DFT results

Q: What does HSE06 give for V_O–N complex near the a-Al$_{2}$O$_{3}$/a-InGaZnO$_{4}$ interface (within non-crystalline InGaZnO$_{4}$, 2.4 Å from interface no. 1) (remark: one site in one model; one charge is only metastable; the glass itself may hold the carrier; the defect moves or rebonds away from this site; includes a wider rearrangement of the stack; its depth differs with its charge; this method missed its lab check)?
A: The defect level (+4/+3) above E$_{V}$ of a-InGaZnO$_{4}$ is 3.43 eV.

Q: What does TASK give for N on O's site with added F near the interface of amorphous SiO2 on amorphous InGaZnO4 (model 2) (3.5 Å into the amorphous InGaZnO4 from interface 1) (remark: one site in one model; a metastable level in HSE06; the glass itself may hold the carrier; its depth differs with its charge; the same calculation in HSE06 missed its lab check)?
A: The defect level (-1/-2) above E$_{V}$ of a-InGaZnO$_{4}$ is 0.55 eV.

Q: What does TASK give for In substituting for Hf near the a-HfO$_{2}$/a-InGaZnO$_{4}$ interface (5.7 Å from interface 1 in a-HfO$_{2}$, coordinated by 7 O) (remark: one site in one model; involves a charge at which the stack's own anions bond to each other; not converged with the cell's size; the same calculation in HSE06 missed its lab check)?
A: The defect level (+1/-1) above E$_{V}$ of a-InGaZnO$_{4}$ is 0.70 eV.